Task: estimate the transition-state theory on HSE06-D3(BJ)//r2SCAN+rVV10 result for bis(ethylcyclopentadienyl)ruthenium adsorbed on a full inhibitor layer of octylphosphonic acid (bound by OctPO3H2 + OH* → PC8H18O3* + H2O; 4.1 per nm²), less one molecule per cell, on OH-terminated amorphous SiO2 (4.1 OH nm⁻²) (1.45 nm² cell, gas at 10 Pa) (remark: not checked against measurements; one patch of a glass that a learned potential made; the reference layer relaxed to a lower form; the slab has a lower form; with estimated vibrations).
Answer: log10 θ_mol,eq (fractional, non-reactive) at 250 °C -8.2